DFT results

DD-PBE0 predicts that missing oxygen atom in a low-density amorphous InGaZnO4 network of 4.75 g/cm³ (N = 168 atoms, sample 8, E_F − E_CBM = 0, with respect to ½O2) (remark: a learned potential made the glass; not checked against measurements; corrected for the glass's own relaxation) has a formation energy of the most favorable site in the +2 charge state of 4.04 eV.